Calculated properties

S impurity at a Σ19 [1-10](331) symmetric tilt GB in fcc Cu, Cu-site substitution in the boundary plane, coverage one solute per 1.11 nm² | r²SCAN (remark: this method missed its lab check) | segregation energy ΔE_seg from a bulk Cu substitutional site (negative if bound): -0.64 eV